* Ba5Bi2O2 (P4/mmm, no. 123): QSGW lowest direct quasiparticle bandgap at the QSGW level 1.32 eV
* chalcopyrite MgSiP2: QSGW lowest direct quasiparticle bandgap at the QSGW level 2.65 eV [observed: band gap = 2.03 eV (chalcopyrite, 298 K, pseudodirect, E perpendicular to c, photoconductivity)]
* ordered Cd0.75Zn0.25Te (I-42m, no. 121): QSGW lowest direct quasiparticle bandgap at the QSGW level 2.23 eV
* rhombohedral Sb2Te3: QSGW lowest direct quasiparticle bandgap at the QSGW level 0.50 eV
* BiInO4 (Cmmm, no. 65): QSGW lowest direct quasiparticle bandgap at the QSGW level 1.88 eV
* Na2ZnGeO4 (Pc): QSGW lowest direct quasiparticle bandgap at the QSGW level 7.48 eV
* Mg2CdZnSe4 (I-42m): QSGW lowest direct quasiparticle bandgap at the QSGW level 3.86 eV
* ZnIn2PbP4 (I-42m, no. 121): QSGW lowest direct quasiparticle bandgap at the QSGW level 0.94 eV